{"compound": "K2Ag2GeBr6", "space_group": "#12", "method": "r²SCAN+rVV10", "electrons per atom (filled shells, K 3p)": 6.0, "band centre from the valence band top (filled shells, K 3p) [eV]": -13.13, "electrons per atom (filled shells, Ag 4d)": 9.9, "band centre from the valence band top (filled shells, Ag 4d) [eV]": -2.96, "electrons per atom (filled shells, Ge 4s)": 1.9, "band centre from the valence band top (filled shells, Ge 4s) [eV]": -6.40}
{"compound": "CsMnZrS3", "space_group": "#63", "method": "r²SCAN+rVV10", "quadrupole coupling size (Mn) [MHz]": 31.7, "highest NQR line (Mn) [MHz]": 9.43, "field gradient Vzz (Zr) [×10²¹ V/m²]": 2.27, "field gradient's asymmetry (Zr)": 0.33, "quadrupole coupling size (Zr) [MHz]": 9.64, "highest NQR line (Zr) [MHz]": 2.83}